Calculated properties

[r²SCAN+rVV10] zinc-blende BeSe [F-43m]: max. AOFM for longitudinal acoustic waves = 1.38 10⁻¹⁵ s³/kg, maximum Brillouin figure of merit n⁷p²/(ρv) = 103.9 10⁻⁹ m² s/kg, pressure dependence of the mean index of refraction d⟨n⟩/dP = 3.11 10⁻³ per GPa, max. stress optical coefficient (SOC) = 9.60 per TPa
[r²SCAN+rVV10] Pt₂KS₃ [No. 166]: max. AOFM for longitudinal acoustic waves = 90.47 10⁻¹⁵ s³/kg, maximum Brillouin figure of merit n⁷p²/(ρv) = 1810 10⁻⁹ m² s/kg, pressure dependence of the mean index of refraction d⟨n⟩/dP = 28.12 10⁻³ per GPa, max. stress optical coefficient (SOC) = 47.16 per TPa